Relaxed structures from a DFT study of the aqueous equilibrium [Sn(C2O4)(OH)2(H2O)2] + C2H2O4 ⇌ [Sn(C2O4)2(H2O)2] + 2 H2O; ligand, in any protonation state: oxalate

They can include metastable forms and fragments. Learned potentials proposed many of the starting structures.

A dissolved species (4 C, 6 H, 11 O and 1 Sn atoms, singlet), relaxed in B3LYP-D4 in a continuum of water:
22
pbc="F F F"
Sn -0.053 0.002 0.054
O 1.353 0.663 -1.316
C 1.001 0.619 -2.573
O 1.716 0.955 -3.499
C -0.45 0.092 -2.834
O -1.109 -0.242 -1.767
O -0.882 0.018 -3.973
O 0.513 1.53 1.402
C 1.399 1.242 2.305
O 1.829 2.024 3.138
C 1.898 -0.232 2.256
O 1.36 -0.94 1.309
O 2.721 -0.647 3.055
O -1.515 1.706 -0.106
O -1.598 -0.78 1.323
O 0.175 -2.167 -0.573
H -2.369 1.516 -0.533
H -1.697 2.211 0.706
H -2.509 -0.467 1.16
H -1.637 -1.752 1.406
H 0.429 -2.801 0.12
H -0.573 -2.553 -1.06

A dissolved species (4 C, 4 H, 10 O and 1 Sn atoms, singlet), relaxed in B3LYP-D4 in a continuum of water:
19
pbc="F F F"
Sn 0.009 0.05 0.129
O -0.017 -1.883 -0.61
C -1.212 -2.393 -0.764
O -1.436 -3.508 -1.191
C -2.39 -1.448 -0.348
O -2.023 -0.269 0.095
O -3.544 -1.812 -0.442
O 2.034 0.402 0.149
C 2.496 1.036 -0.903
O 3.663 1.323 -1.068
C 1.415 1.416 -1.972
O 1.73 2.006 -2.986
O 0.195 1.05 -1.674
O 0.296 -0.775 2.091
O -0.488 1.912 1.078
H 0.561 -0.155 2.798
H -0.436 -1.316 2.445
H -1.107 1.874 1.833
H 0.253 2.491 1.342

A dissolved species (4 C, 6 H, 11 O and 1 Sn atoms, singlet), relaxed in B3LYP-D4 in a continuum of water:
22
pbc="F F F"
Sn 0.732 0.55 0.395
O -0.461 1.381 -1.093
C -0.124 1.06 -2.313
O -0.73 1.411 -3.308
C 1.164 0.177 -2.435
O 1.735 -0.127 -1.303
O 1.573 -0.165 -3.53
O -2.582 -3.718 -0.384
C -1.962 -2.958 0.321
O -1.982 -3.029 1.641
C -1.083 -1.819 -0.275
O -0.507 -1.114 0.652
O -1.004 -1.68 -1.48
O -0.59 1.653 1.724
O 1.882 2.406 0.266
O 1.995 0.07 1.832
H 2.186 2.794 1.107
H -0.517 1.438 2.673
H 1.751 -0.779 2.238
H -1.541 1.643 1.505
H 1.479 3.128 -0.249
H -1.414 -2.323 2.016

A dissolved species (4 C, 8 H, 12 O and 1 Sn atoms, singlet), relaxed in B3LYP-D4 in a continuum of water:
25
pbc="F F F"
Sn 0.35 -0.056 -1.404
O -1.463 -3.684 2.299
C -1.451 -2.416 1.928
O -2.015 -1.511 2.499
C -0.607 -2.2 0.643
O -0.659 -0.996 0.213
O 0.018 -3.146 0.159
O -0.375 4.092 2.119
C -0.789 3.536 0.994
O -1.701 3.935 0.308
C 0.043 2.275 0.635
O -0.332 1.724 -0.457
O 0.955 1.916 1.382
O 1.635 0.843 -2.645
O -1.331 -0.256 -2.463
O 1.094 -2.039 -1.936
O 1.979 -0.074 0.058
H 2.06 -2.103 -2.038
H 1.254 0.933 -3.534
H 1.775 0.661 0.716
H -1.2 0.028 -3.382
H -0.914 4.883 2.32
H 2.856 0.116 -0.323
H -2 -3.792 3.109
H 0.818 -2.668 -1.2

A dissolved species with 12 outer waters (4 C, 30 H, 23 O and 1 Sn atoms, singlet), relaxed in B3LYP-D4 in a continuum of water:
58
pbc="F F F"
Sn 1.903 0.847 0.497
O 0.653 0.938 -1.205
C 1.255 0.785 -2.341
O 0.674 0.702 -3.418
C 2.813 0.719 -2.269
O 3.303 0.777 -1.068
O 3.471 0.633 -3.292
O 0.853 -4.39 -0.64
C 0.889 -3.441 0.125
O 0.419 -3.513 1.341
C 1.502 -2.093 -0.35
O 1.582 -1.218 0.596
O 1.841 -1.967 -1.515
O 0.213 0.892 1.747
O 1.984 2.968 0.471
O 3.245 0.858 1.981
H 2.341 3.31 1.338
H 0.037 1.75 2.256
H 3.247 0.011 2.457
H -0.674 0.469 1.434
H 1.071 3.452 0.355
H 0.496 -2.684 1.923
O -1.452 -1.853 -0.919
H -1.667 -1.326 -1.724
H -2.048 -2.64 -0.934
O 0.459 -1.673 3.191
H 0.397 -0.753 2.871
H -0.317 -1.799 3.758
O -1.972 -0.201 -3.089
H -1.08 0.177 -3.251
H -2.478 0.539 -2.719
O -0.249 4.172 0.385
H -0.854 3.638 -0.2
H -0.498 3.956 1.305
O -1.659 2.62 -1.298
H -0.99 1.908 -1.305
H -2.449 2.231 -0.852
O -1.953 -0.263 1.083
H -2.223 -0.806 1.84
H -1.766 -0.912 0.329
O 2.71 3.334 3.029
H 3.07 2.419 2.953
H 3.414 3.885 3.405
O -0.056 3.148 3.029
H -0.511 3.131 3.885
H 0.892 3.335 3.222
O -1.3 -6.144 -0.359
H -1.365 -6.478 0.549
H -0.466 -5.623 -0.377
O -3.799 1.453 -0.004
H -4.171 2.031 0.679
H -3.224 0.815 0.482
O 1.614 0.258 -6.044
H 0.772 0.196 -6.519
H 1.357 0.413 -5.111
O -3.063 -4.09 -0.887
H -2.483 -4.858 -0.66
H -3.709 -4.042 -0.166

A dissolved species with 12 outer waters (4 C, 28 H, 22 O and 1 Sn atoms, singlet), relaxed in B3LYP-D4 in a continuum of water:
55
pbc="F F F"
Sn 0.614 -1.041 -0.501
O 0.201 -2.988 -1.158
C -1.026 -3.203 -1.532
O -1.461 -4.265 -1.939
C -1.962 -1.956 -1.418
O -1.375 -0.854 -1.071
O -3.164 -2.046 -1.631
O 2.614 -1.419 -0.107
C 3.45 -1.085 -1.048
O 4.662 -1.14 -0.941
C 2.78 -0.577 -2.367
O 3.471 -0.272 -3.328
O 1.486 -0.513 -2.337
O 0.193 -1.546 1.461
O 0.596 1.004 -0.086
H 0.889 -1.175 2.124
H -0.745 -1.234 1.787
H 0.002 1.332 0.674
H 1.533 1.451 -0.004
O -6.722 -0.111 1.221
H -6.773 -0.571 2.071
H -5.773 -0.174 0.959
O -4.067 -0.246 0.464
H -3.741 0.646 0.197
H -3.93 -0.811 -0.322
O -2.023 -0.64 2.309
H -2.76 -0.64 1.649
H -1.735 0.3 2.323
O 6.026 1.45 3.494
H 5.988 2.42 3.515
H 5.9 1.182 4.418
O 1.941 -0.619 3.094
H 2.747 -0.27 2.632
H 1.575 0.139 3.574
O -1.054 1.875 1.715
H -1.809 2.165 1.138
H -0.789 2.645 2.24
O 2.043 0.917 -5.462
H 2.557 0.494 -4.74
H 2.71 1.194 -6.107
O 2.908 2.002 0.074
H 2.925 2.916 0.395
H 3.411 1.466 0.744
O 4.16 0.367 1.825
H 4.619 -0.286 1.272
H 4.847 0.751 2.428
O -3 2.243 -0.113
H -2.406 2.294 -0.907
H -3.584 3.015 -0.162
O -1.128 2.209 -2.095
H -0.817 3.081 -2.383
H -0.409 1.858 -1.534
O -4.775 -4.291 -2.254
H -5.658 -3.894 -2.207
H -4.165 -3.553 -2.047
